Computed values

According to DFT-HSE06, a freestanding sheet of Bi3SbTe6 (under an in-plane biaxial strain of +1.5%) has an ionization potential (IP) of 5.6 eV.
According to optB88-vdW, TaSnMo2Se8 in P-6m2 has an electronic DOS in a window of about ±0.4 eV centered on the Fermi energy of 0.397 states/eV per atom.
According to PBE+U, intermetallic Ho2GdAl2 in Pnnm has a formation energy from the elements of -0.3 eV/atom.
At the PBE0 level, PbLa2TiO6 in R-3 (at 4.5 GPa) shows a calculated minimum direct band gap of 3.876 eV.